Calculated properties

zinc blende SiGe, O–B complex (O_{i}–B_{Si}), an ordered alloy, charge -1, C1 but nearly Cs symmetry, local vibrational mode: the highest of 6, mainly a stretch of Si-O by r²SCAN (remark: the structure may be metastable in r2SCAN) => isotope shift of the harmonic wavenumber (¹⁸O in place of ¹⁶O at the defect's O) -44.9 cm-1, isotope shift of the harmonic wavenumber (³⁰Si in place of ²⁸Si at a Si 1.60 Å from the defect's O) -7.6 cm-1
clean W(110), C atom (bonded to 3 H and C; one of 2 alike) of intact adsorbed AlMe2(OiPr), coverage 0.88 per nm² by PBEsol ΔSCF on r2SCAN+rVV10 geometries (remark: not checked against measurements; at best metastable, as a reacted form is lower) => core-level C 1s binding-energy shift (relative to C bonded to 3 H and C in gaseous AlMe2(OiPr), after adding the adsorbate-free surface's work function) -0.66 eV
amorphous oxide of In and Ga in the atomic ratio 1:5, O atom (neighbours Ga at 1.89 Å (which has 4 O), Ga at 1.95 Å (5 O), Ga at 2.13 Å (5 O), In at 2.64 Å (6 O); 1.8 Å from the defect) at an O vacancy (charge +2; the missing O was bonded to 3 Ga; nearest metals Ga at 1.9 Å, Ga at 1.9 Å, Ga at 2.0 Å, Ga at 3.5 Å and Ga at 3.6 Å) by LAK ΔSCF on r2SCAN geometries (remark: not checked against measurements; a learned potential made the glass; without the cell's charged background, about 0.2 eV higher per unit of positive charge) => core-level O 1s binding-energy shift (relative to its element's mean in the defect-free film) 0.39 eV
gaseous Hf(C8H16NO)4 (C8H16NO has SMILES CC(C)N=C([O-])C(C)(C)C), from the crystal with space group Cc, 2 formula units per primitive cell, hypothetical packing copied from the Zr analogue by rev-vdW-DF2 => dipole moment 0.01 D, lowest harmonic wavenumber 21 cm-1, mean Hf-O bond length 2.191 Å, mean Hf-N bond length 2.288 Å
α-cristobalite SiO2(101) with 4.9 single silanols per nm², band of the Hf-O stretch of OH bonded to Hf (mixed with the antisymmetric Hf-O stretch of O bonded to two Hf; one mode per cell) at the reacting site after the step Hf-O-H* + HfCl4 → Hf-O-HfCl3* + HCl (earlier: HfCl4 binds at O-H and loses Cl as HCl, then H2O replaces the grafted group's Cl with OH, releasing HCl (three times)), 1.6 nm² cell by rev-vdW-DF2 (remark: such values missed their lab check in r2SCAN+rVV10; the product may have lower forms; less sure, as it couples to atoms that were held) => harmonic wavenumber 624 cm-1
atomic S on the stepped Rh(211) surface, 1.4 S atoms/nm², most stable site by rev-vdW-DF2 (remark: this method missed its lab check on pure metals) => adsorption energy (S taken from gaseous H2S minus H2, negative if exothermic) -2.68 eV
Si2H6 on Ni/Si-terminated NiSi(111) with 1.7 preadsorbed CH2CHCH2 per nm², 1.16 nm² cell by optB88-vdW//rev-vdW-DF2 (remark: the same calculation in rev-vdW-DF2 missed its lab check on clean surfaces; an adsorbed state may be short-lived; it may split as it lands) => adsorption energy (negative if bound) -0.57 eV
initially bare amorphous InGaZnO4, with O replaced by 2 F at 0.9 per nm², recoil ejection of InF from the surface, kick along the outward normal to the group InF as a whole with ligands that it shared with its neighbours, which has 3 In-O and 1 F-Ga bonds to the surface and whose In lies 1.10 Å below the highest atom, 1.16 nm² cell at 0 K by PBEsol on r2SCAN geometries (remark: not checked against measurements; a learned potential made the glass) => frozen-atom removal energy (to take neutral InF far away with every atom frozen) 7.45 eV
TiN (Fm-3m), (153) surface, unreconstructed, vicinal to Ti-ended (111), lowest-energy edge termination in PBEsol at midway chemical potentials, whose least coordinated atom is Ti with 3 neighbours, with 1 more N atom per period than the crystal and its terraces would have by GGA-PBEsol (remark: not checked against measurements) => work function 3.26 eV; vs measured: TiN (Fm-3m): work function = 4.5 eV
reaction Al(hfac)Cl* → AlCl* + hfac* on Al/Cu-terminated θ-CuAl2(101), hfac: hexafluoroacetylacetonate by harmonic transition-state theory on r2SCAN+rVV10//rev-vdW-DF2 (remark: the same calculation in rev-vdW-DF2 missed its lab check on barriers; the surface itself rearranges; the saddle has no imaginary mode on a rigid slab) => log10 of the backward rate constant in s⁻¹ (300 °C, per site at unit coverages) 6.8
a-In–Ga–Zn–O with cation ratio In:Ga:Zn = 3:2:1, O atom (neighbours Ga at 1.89 Å (which has 5 O), In at 2.06 Å (5 O), In at 2.20 Å (5 O); 2.24 Å from the defect) at an O vacancy holding one H (charge -1; as H on metal; the missing O was bonded to 2 In and 1 Ga; nearest metals Ga at 1.9 Å, In at 2.3 Å, In at 2.3 Å, In at 3.3 Å and In at 3.5 Å) by HSE06 ΔSCF on r2SCAN geometries (remark: not checked against measurements; a learned potential made the glass; it may ionize in a larger cell; metals trap two of the electrons, and in HSE06 such forms are almost never as stable as charge +1; without the cell's charged background, about 0.2 eV higher per unit of positive charge) => core-level O 1s binding-energy shift (relative to its element's mean in the defect-free film) -0.47 eV
reaction Ti(CH3)2Cp2* → Ti(cyclo[CCHCHCHCH])(CH3)2(Cp)* + H* on Si-terminated C54-TiSi2(111) precovered with 8.8 Si per nm², 1.82 nm² cell by r2SCAN+rVV10//rev-vdW-DF2 (remark: the same calculation in rev-vdW-DF2 missed its lab check on clean surfaces' barriers; a pose with a barely broken bond is lower; an adsorbed state may be short-lived; the search may have missed a lower arrangement of the layer) => activation barrier from the adsorbed reactant 0.84 eV
OH-terminated m-HfO2(-111) (terminal OH: 2.3 nm⁻², bridging OH: 2.3 nm⁻²), surface Hf atom (bonded to 6 O, and to O of the adsorbate; 1.9 Å below the adsorbate-free surface's top heavy atom) beside the adsorbed product of the step O-W(NtBu)2(NMe2)* + H2O → O-W(NtBu)2(OH)* + HNMe2 (earlier: W(NtBu)2(NMe2)2 binds at O-H and loses NMe2 as HNMe2), coverage 0.76 per nm² by r2SCAN+rVV10 (remark: the product may have lower forms) => shortest bond length Hf-O 2.02 Å, longest bond length Hf-O 2.28 Å, bond length Hf-O (to the adsorbate) 2.29 Å
thermal ALD of Ni2Si on Ni-terminated δ-Ni2Si(100) (axes b < a < c) from Ni(CO)4, then Si3H8, doses: 10 Pa for 2 s then 100 Pa for 10 s, with 5 s purges by a mean-field microkinetic model on rev-vdW-DF2 (worse than guessing on published processes) (remark: this model missed its lab check; growth from the precursor alone may be false; the model has no sink for the precursor's carbon, so any that stays limits growth; saturation is unsure, as dense layers rebuild the surface; unlimited, CVD-like growth from an endless supply of gas, off the film's composition, with solid SiO2 favoured) => net Ni growth per cycle (100 °C) 1700 atoms/nm², net Si growth per cycle (100 °C) 3400 atoms/nm²
the reaction CH3OH* + O* → CH3O* + OH* on Ru(0001) precovered with 5.9 O per nm², 1.02 nm² cell by harmonic transition-state theory on rev-vdW-DF2 (remark: this method missed its lab check on clean surfaces' barriers) => log10 of the forward rate constant in s⁻¹ (200 °C, per site at unit coverages) 10.2, log10 of the forward rate constant in s⁻¹ (300 °C, per site at unit coverages) 10.7, log10 of the forward rate constant in s⁻¹ (400 °C, per site at unit coverages) 11.0, log10 of the backward rate constant in s⁻¹ (300 °C, per site at unit coverages) 12.7
amorphous In-Zn oxide (In:Zn = 2:1), O atom (bonded to 1 In and 2 Zn; 3.24 Å from the defect) at an O vacancy with one H 4.4 Å away (charge -1; as H on metal; the missing O was bonded to 2 In and 2 Zn; the metals nearest to the vacant site are In at 1.8 Å, In at 2.0 Å, Zn at 2.2 Å, Zn at 3.2 Å and In at 3.5 Å) by LAK on r2SCAN geometries (remark: such values missed their lab check; a learned potential made the glass; the structure isn't a minimum in HSE06; it may ionize in a larger cell; metals trap two of the electrons, and in HSE06 such forms are almost never as stable as charge +1) => quadrupole coupling C_Q of ¹⁷O 4.52 MHz